According to HSEsol, Cd₃HgS₃Se (010) [Cm, no. 8] (film thickness 8.4 Å) (remark: doubtful: it includes the strain energy of another functional's geometry) has a surface energy γ of 0.33 J/m². According to DFT (LDA), scandium(III) telluride (0001) [R3̄c, no. 167] (film thickness 13.2 Å) (remark: doubtful: it includes the strain energy of another functional's geometry) has a surface energy γ of 0.12 J/m². At the PET-OMat-S (machine-learned potential) level, TaNbN₂ (101̄0) [P6̄2m, no. 189] (film thickness 14.6 Å) shows a surface energy γ of 2.68 J/m². According to DFT-PBEsol, NbVC (010) [C2/m, no. 12] (film thickness 7.5 Å) has a surface energy γ of 3.23 J/m². According to DFT-r2SCAN, Pd₂Te₃ (101̄0) [P3̄m1, no. 164] (film thickness 3.5 Å) has a surface energy γ of 0.26 J/m². According to DFT-HSE06, Ta₃V₂C₅ (100) [C2/m, no. 12] (film thickness 8.9 Å) (remark: doubtful: it includes the strain energy of another functional's geometry) has a surface energy γ of 3.34 J/m². According to DFT (LDA), In₄GaAs₅ (100) [I4̄, no. 82] (film thickness 9.5 Å) (remark: doubtful: it includes the strain energy of another functional's geometry) has a surface energy γ of 0.89 J/m². According to r2SCAN+SOC, Ba₂CN₂Br₂ (010) [C2/m, no. 12] (film thickness 4.6 Å) has a surface energy γ of 0.33 J/m². At the DFT-PBEsol level, InAl₄P₄As (112̄0) [R3m, no. 160] (film thickness 7.9 Å) shows a surface energy γ of 0.84 J/m². At the r2SCAN+SOC level, MgPb₂Sn₂S₅ (112̄0) [R3m, no. 160] (film thickness 8.0 Å) (remark: doubtful: it includes the strain energy of another functional's geometry) shows a surface energy γ of 0.14 J/m². According to r2SCAN+rVV10, Ta₆Cr₅Mn (001) [Immm, no. 71] (film thickness 6.5 Å) has a surface energy γ of 3.10 J/m². At the LDA (VWN) level, the (110) surface of Rh2AgSi [P4/mmm] (8.1 Å film) (remark: doubtful: it includes the strain energy of another functional's geometry) shows a surface energy γ of 2.04 J/m². At the MACE-MPA-0 (machine-learned potential) level, CrRhAs (101̄0) [P6̄2m, no. 189] (film thickness 5.5 Å) (remark: not the ground state) shows a surface energy γ of 1.24 J/m². According to DFT-HSE06, CaNiSi₂ (001) [Cmcm, no. 63] (film thickness 3.9 Å) (remark: doubtful: it includes the strain energy of another functional's geometry) has a surface energy γ of 1.29 J/m². At the DFT-HSE06 level, CaMgPt₂Al (100) [I4̄m2, no. 119] (film thickness 6.1 Å) (remark: doubtful: it includes the strain energy of another functional's geometry) shows a surface energy γ of 1.08 J/m². At the MS1 level, FrCdI₃ (001) [C2/m, no. 12] (film thickness 12.2 Å) (remark: doubtful: it includes the strain energy of another functional's geometry) shows a surface energy γ of 0.04 J/m². At the SOGGA level, Ti₅V₃C₂N₂ (010) [Cm, no. 8] (film thickness 3.4 Å) (remark: doubtful: it includes the strain energy of another functional's geometry) shows a surface energy γ of 2.73 J/m². At the optB88-vdW level, Ca₃AuIn₃Ge₂ (101̄0) [P6̄2m, no. 189] (film thickness 6.3 Å) (remark: doubtful: it includes the strain energy of another functional's geometry) shows a surface energy γ of 0.92 J/m². According to optPBE-vdW, NiAu₄Cu₅ (110) [P4/mmm, no. 123] (film thickness 4.1 Å) (remark: doubtful: it includes the strain energy of another functional's geometry) has a surface energy γ of 1.25 J/m². At the BEEF-vdW level, Ti₂RuAu (110) [P4/mmm, no. 123] (film thickness 10.7 Å) (remark: doubtful: it includes the strain energy of another functional's geometry) shows a surface energy γ of 1.70 J/m². According to DFT-PBEsol, Hf₁₀Ga₆C (112̄0) [P3̄1m, no. 162] (film thickness 7.9 Å) has a surface energy γ of 2.14 J/m². According to r2SCAN+rVV10, the (100) surface of InGa4As5 [I-4m2] (6.1 Å film) has a surface energy γ of 0.85 J/m². At the DFT-PBEsol level, Ga₃N₂P (112̄0) [P3m1, no. 156] (film thickness 10.2 Å) shows a surface energy γ of 0.67 J/m². At the mBEEF level, In₃Ga₂PSb₄ (112̄0) [R3m, no. 160] (film thickness 8.8 Å) (remark: doubtful: it includes the strain energy of another functional's geometry) shows a surface energy γ of 0.34 J/m². According to HISS, Au₇In₆Sb₂ (101̄0) [P3̄m1, no. 164] (film thickness 7.9 Å) (remark: doubtful: it includes the strain energy of another functional's geometry) has a surface energy γ of 0.47 J/m². According to DFT-PBEsol, TiRh₂Si (100) [I4/mmm, no. 139] (film thickness 7.8 Å) has a surface energy γ of 2.43 J/m². At the DFT-PBEsol level, MnFe₄PtNi₂ (010) [Cm, no. 8] (film thickness 4.1 Å) shows a surface energy γ of 2.41 J/m². According to SG4, Cd₄HgSe₂Te₃ (010) [R3m, no. 160] (film thickness 4.5 Å) (remark: doubtful: it includes the strain energy of another functional's geometry) has a surface energy γ of 0.18 J/m². At the DFT-PBEsol level, BaCo₂Ga₅ (100) [Immm, no. 71] (film thickness 4.0 Å) shows a surface energy γ of 1.12 J/m². At the DFT-r2SCAN level, the (11-20) surface of GdGa2 [P6/mmm] (8.4 Å film) (remark: doubtful: it includes the strain energy of another functional's geometry) shows a surface energy γ of 1.39 J/m². According to DFT-HSE06, the (100) surface of Ti4NbGa3 [I4/mcm] (10.1 Å film) (remark: doubtful: it includes the strain energy of another functional's geometry) has a surface energy γ of 2.12 J/m². According to DFT-PBEsol, Pb₅CdS₆ (101̄0) [P3̄m1, no. 164] (film thickness 3.6 Å) has a surface energy γ of 0.48 J/m².